Computed values

formula & space group & theory & remark & mean electron mass [m_e] \\
\hline
Te$_2$Se & R3m, no. 160 & TASK & doubtful & 0.18 \\
CdPb3SSeTe2 & Fmmm, #69 & r2SCAN & - & 0.19 \\